DFT results

rutile TiO₂, substitutional Mo on the Ti site (MoTi), charge 0, spin 1, about C2h symmetry, nucleus: Mo with 6 O at 1.97 to 2.05 Å, part of the defect and with the most spin by HSE06 (remark: transition-metal guests' couplings missed their lab check; the orbital term is left out, and may be large) => isotropic ⁹⁵Mo hyperfine coupling a 78.4 MHz, axial ⁹⁵Mo hyperfine coupling b (A∥ = a + 2b) -15.8 MHz